DFT results

We ran r2SCAN + T-matrix and Boltzmann transport on a gold-on-gallium substitution (AuGa) in rhombohedral indium gallium zinc oxide (ZnInGaO4) [#160] (ordered model, q = 0, defect density 1e20 cm⁻³, orientational average) (remark: this method missed its lab check; the real, disordered material conducts heat much less well) and found that its thermal conductivity (lattice part, 200 K) is 26.5 W/(m·K), its thermal conductivity (lattice part, 400 K) is 13.0 W/(m·K) and its thermal conductivity (lattice part, 600 K) is 8.83 W/(m·K).